Calculated properties

## CrWN$_2$ in Pmma, #51
PET-OMat-S (machine-learned potential) results
enthalpy of formation: -0.38 eV/atom